DFT results

- gas-phase reaction between GeCl₄ and CH₃ yielding GeCl₃ and CH₃Cl by abstraction: transition-state theory with Eckart tunneling on PW6B95-D3(BJ)//ωB97X-D3(BJ) decadic logarithm of the reaction rate constant in cm³ per molecule per second at 100 °C in the high-pressure limit -20.0, decadic logarithm of the reaction rate constant in cm³ per molecule per second at 200 °C in the high-pressure limit -18.4, decadic logarithm of the reaction rate constant in cm³ per molecule per second at 300 °C in the high-pressure limit -17.3, decadic logarithm of the reaction rate constant in cm³ per molecule per second at 400 °C in the high-pressure limit -16.6
- breaking of the B-O bond in a cluster model of B₂O₃, B(OH)₂-OB(OH)₂, on reaction with HF₂⁻ in the aqueous phase, 3 added explicit waters, c(etchant) = 1 mol/L, along the associative path: ωB97M-V/C-PCM//B3LYP-D4 (remark: this method missed its lab check) maximum Gibbs energy rise from the reactants or any minimum to a later transition state at 25 °C 57.5 kJ/mol, log10 of the Eyring rate constant per bond (s⁻¹) at 25 °C and 1 M etchant 2.7
- wurtzite Ga₀.₇₅Sc₀.₂₅N alloyed with In at 4.17% of the cation sites, zero pressure, one Ga₃₄Sc₁₂In₂N₄₈ SQS, single-domain state: GGA-PBEsol (remark: the same calculation in r2SCAN+rVV10 missed its lab check) piezoelectric modulus d33 9.4 pm/V, piezoelectric modulus d31 -3.9 pm/V, piezoelectric modulus d15 -3.7 pm/V, piezoelectric strain coefficient d33,f of a laterally clamped film, along c 5.89 pm/V
- monoclinic (P21/c) HfO2 with Zr on 50% of the cation sites, with the dopants filling adjacent cation planes in turn, normal to the polar phase's b axis, stress-free, Hf16Zr16O64 cell: LDA calculated band-gap energy (counting any defect levels) 3.75 eV
- diamond cubic Si, substitutional C adjacent to substitutional S, charge 0, C3v symmetry, local vibrational mode: the only one, 2-fold degenerate: HSE06 at r²SCAN's lattice harmonic wavenumber for a supercell of 64 lattice sites with single-k-point sampling 812 cm⁻¹
- wurtzite AlN with Sc on 27.1% of the cation sites, stress-free, one quasi-random Al35Sc13N48 cell, single domain: HSE06 piezoelectric coefficient e33 2.26 C/m2, piezoelectric coefficient e31 -0.71 C/m2, piezoelectric coefficient e15 -0.26 C/m2, substrate-clamped piezoelectric coefficient (e31,f) -1.95 C/m2
- the Σ13 (510)[001] symmetric tilt grain boundary in bcc Mo: r²SCAN (remark: not checked against measurements) work of separation, W_sep 4.90 J m⁻²
- H_i near the SiO₂/Si₀.₇₅Ge₀.₂₅(110) interface, Si₀.₇₅Ge₀.₂₅ strained to Si, 5.2 Å into the amorphous SiO2 from interface 2, bonded to 1 O at charge +1, bonded to 1 Si at charge -1, Fermi level at the VBM of Si0.75Ge0.25, against H2 molecules: HISS (remark: one site in one model; not checked against measurements) defect formation energy in charge state +1 0.73 eV, defect formation energy in charge state 0 2.36 eV, defect formation energy in charge state -1 3.06 eV
- a-In–Ga–Zn–O with cation ratio In:Ga:Zn = 4:2:3, Zn atom (bonded to 5 O at 1.99 to 2.17 Å), undefected host, quenched structure no. 2: r²SCAN with semicore states (remark: such values missed their lab check; a learned potential made the glass) C_Q(⁶⁷Zn) 17.5 MHz
- wurtzite OZn [P6₃mc], vanadium incorporated on the Zn sublattice, direction-averaged, q = +3, n_def = 1e20 cm⁻³, carrier-phonon scattering not included: HSE06 (partly with r²SCAN force constants) + T-matrix and Boltzmann transport (remark: the same calculation in r2SCAN missed its lab check on dopants that give free carriers; the defect's scattering is probably a little low) phonon heat conductivity at a temperature of 200 K 39.8 W/mK, phonon heat conductivity at a temperature of 400 K 21.3 W/mK, phonon heat conductivity at a temperature of 600 K 14.7 W/mK
- the reaction CH3CHCH2* → CH3CHCH* + H* on Co/Si-terminated CoSi2(110): optB88-vdW//rev-vdW-DF2 (remark: the same calculation in rev-vdW-DF2 missed its lab check; the barrier may be too low, as DFT didn't follow the whole path) barrier height from the adsorbed reactant to the transition state 1.06 eV, E_TS relative to the gas-phase reactant -0.39 eV
- amorphous In-Ga-Zn oxide (In:Ga:Zn = 2:1:1), O atom (bonded to 1 In and 3 Zn at 1.97 to 2.16 Å), defect-free, quenched sample 5: LAK on r²SCAN geometries (remark: such values missed their lab check; a learned potential made the glass) ¹⁷O NMR quadrupolar coupling parameter C_Q 2.81 MHz